Relaxed structures from a DFT study of the reaction CH3CH(CH3)OH* → CH3C(CH3)OH* + H* on Ir(111) precovered with 3.1 acac per nm²

They can include metastable forms and reference structures, such as a clean host or a free molecule. Learned potentials proposed many of the starting structures, and made any amorphous part.

A slab (C25H35Ir150O10), relaxed in rev-vdW-DF2 with the first 100 atoms held:
220
Lattice="13.643 0 0 -6.8215 11.8152 0 0 0 30" pbc="T T F"
Ir 1.364 0.788 6
Ir 4.093 0.788 6
Ir 6.821 0.788 6
Ir 9.55 0.788 6
Ir 12.279 0.788 6
Ir 0 3.151 6
Ir 2.729 3.151 6
Ir 5.457 3.151 6
Ir 8.186 3.151 6
Ir 10.914 3.151 6
Ir -1.364 5.514 6
Ir 1.364 5.514 6
Ir 4.093 5.514 6
Ir 6.822 5.514 6
Ir 9.55 5.514 6
Ir -2.729 7.877 6
Ir 0 7.877 6
Ir 2.729 7.877 6
Ir 5.457 7.877 6
Ir 8.186 7.877 6
Ir -4.093 10.24 6
Ir -1.364 10.24 6
Ir 1.364 10.24 6
Ir 4.093 10.24 6
Ir 6.822 10.24 6
Ir 0 0 8.228
Ir 2.729 0 8.228
Ir 5.457 0 8.228
Ir 8.186 0 8.228
Ir 10.914 0 8.228
Ir -1.364 2.363 8.228
Ir 1.364 2.363 8.228
Ir 4.093 2.363 8.228
Ir 6.822 2.363 8.228
Ir 9.55 2.363 8.228
Ir -2.729 4.726 8.228
Ir 0 4.726 8.228
Ir 2.729 4.726 8.228
Ir 5.457 4.726 8.228
Ir 8.186 4.726 8.228
Ir -4.093 7.089 8.228
Ir -1.364 7.089 8.228
Ir 1.364 7.089 8.228
Ir 4.093 7.089 8.228
Ir 6.821 7.089 8.228
Ir -5.457 9.452 8.228
Ir -2.729 9.452 8.228
Ir 0 9.452 8.228
Ir 2.729 9.452 8.228
Ir 5.457 9.452 8.228
Ir 0 1.575 10.456
Ir 2.729 1.575 10.456
Ir 5.457 1.575 10.456
Ir 8.186 1.575 10.456
Ir 10.914 1.575 10.456
Ir -1.364 3.938 10.456
Ir 1.364 3.938 10.456
Ir 4.093 3.938 10.456
Ir 6.822 3.938 10.456
Ir 9.55 3.938 10.456
Ir -2.729 6.301 10.456
Ir 0 6.301 10.456
Ir 2.729 6.301 10.456
Ir 5.457 6.301 10.456
Ir 8.186 6.301 10.456
Ir -4.093 8.665 10.456
Ir -1.364 8.665 10.456
Ir 1.364 8.665 10.456
Ir 4.093 8.665 10.456
Ir 6.821 8.665 10.456
Ir -5.457 11.027 10.456
Ir -2.729 11.027 10.456
Ir 0 11.027 10.456
Ir 2.729 11.027 10.456
Ir 5.457 11.027 10.456
Ir 1.364 0.788 12.684
Ir 4.093 0.788 12.684
Ir 6.821 0.788 12.684
Ir 9.55 0.788 12.684
Ir 12.279 0.788 12.684
Ir 0 3.151 12.684
Ir 2.729 3.151 12.684
Ir 5.457 3.151 12.684
Ir 8.186 3.151 12.684
Ir 10.914 3.151 12.684
Ir -1.364 5.514 12.684
Ir 1.364 5.514 12.684
Ir 4.093 5.514 12.684
Ir 6.822 5.514 12.684
Ir 9.55 5.514 12.684
Ir -2.729 7.877 12.684
Ir 0 7.877 12.684
Ir 2.729 7.877 12.684
Ir 5.457 7.877 12.684
Ir 8.186 7.877 12.684
Ir -4.093 10.24 12.684
Ir -1.364 10.24 12.684
Ir 1.364 10.24 12.684
Ir 4.093 10.24 12.684
Ir 6.822 10.24 12.684
Ir 8.196 0.013 14.908
Ir 10.908 0.013 14.895
Ir 6.822 2.346 14.915
Ir -1.358 2.37 14.942
Ir 1.362 2.361 14.901
Ir 4.108 2.373 14.927
Ir 9.544 2.358 14.891
Ir -2.707 4.732 14.877
Ir 0.009 4.73 14.901
Ir 2.749 4.733 14.939
Ir 5.45 4.736 14.899
Ir 8.182 4.734 14.866
Ir -4.094 7.112 14.903
Ir -1.345 7.113 14.934
Ir 1.361 7.08 14.916
Ir 4.093 7.078 14.909
Ir 6.792 7.092 14.943
Ir -2.723 9.456 14.939
Ir 0.005 9.452 14.893
Ir 2.732 9.467 14.886
Ir 5.47 9.468 14.908
Ir 8.179 9.454 14.94
Ir -4.095 11.812 14.902
Ir -1.356 11.812 14.894
Ir -0.005 0.016 14.96
Ir 2.723 1.576 17.039
Ir 6.846 3.924 17.033
Ir 9.526 3.981 17.026
Ir -2.763 6.302 17.047
Ir 4.076 8.668 17.028
Ir 0.007 1.596 17.143
Ir 8.167 1.591 17.114
Ir 10.883 1.599 17.099
Ir 1.37 3.936 17.096
Ir 4.09 3.91 17.136
Ir -1.436 3.963 17.077
Ir 2.701 6.325 17.116
Ir 8.188 6.268 17.064
Ir -4.101 8.629 17.113
Ir -1.331 8.655 17.144
Ir 1.377 8.664 17.054
Ir 6.812 8.655 17.147
Ir -2.765 11.048 17.052
Ir 0.031 11.016 17.099
Ir 5.43 11.013 17.071
Ir 5.452 1.522 17.213
Ir -0.027 6.252 17.23
Ir -5.453 11.028 17.181
Ir 2.738 11.016 17.187
Ir 5.466 6.28 17.328
O 4.893 10.88 19.012
O -2.725 11.554 19.02
C 5.282 0.448 19.145
C 1.027 4.17 19.148
O -1.35 4.379 19.056
C -0.346 11.271 19.139
C 3.638 11.454 19.116
C 10.672 1.163 19.177
O 4.35 4.26 19.172
C -0.197 5.131 19.163
O 2.672 6.618 19.235
O -3.916 8.818 19.2
O 0.206 1.877 19.271
O 8.388 1.859 19.256
C 5.341 5.158 19.262
O -1.155 8.982 19.256
O 6.704 8.959 19.28
C -5.355 10.762 19.309
C 5.047 6.602 19.392
H 6.968 3.742 19.582
H 1.886 4.647 19.636
H 0.491 11.77 19.637
H 11.62 1.392 19.686
C 9.585 1.973 19.681
C 0.763 2.873 19.805
C -4.273 9.844 19.822
C -0.638 9.984 19.809
C 7.117 10 19.841
H -5.277 11.727 19.827
C 3.717 6.893 19.875
H 5.833 7.162 19.901
C 6.578 4.686 19.999
H 7.375 5.442 19.975
H 2.708 9.793 20.131
H 4.483 2.176 20.172
H -1.197 6.705 20.227
C 5.232 1.388 20.334
C -0.295 6.089 20.336
C 2.931 10.853 20.318
H 10.608 3.688 20.392
H 0.585 6.741 20.385
H 6.208 1.863 20.49
H 2.002 11.387 20.543
C 9.857 2.968 20.768
H 6.284 4.489 21.049
H 8.944 3.499 21.06
H 6.246 11.46 21.108
H 4.966 0.817 21.246
C 1.22 2.708 21.227
H 2.324 2.745 21.234
C -3.8 9.964 21.244
C 6.538 10.402 21.166
H 3.589 10.934 21.204
H -0.374 5.512 21.28
C 3.565 7.354 21.296
H -2.804 9.523 21.333
C -0.297 9.831 21.269
H 0.798 9.777 21.368
H 5.66 9.793 21.403
H 2.528 7.643 21.507
H 4.242 8.193 21.504
H 10.303 2.465 21.641
H -3.793 11.008 21.579
H 0.883 1.754 21.65
H -0.729 8.91 21.68
H 0.869 3.549 21.845
H -0.624 10.71 21.845
H -4.47 9.383 21.901
H 3.852 6.527 21.971
H 7.286 10.305 21.969
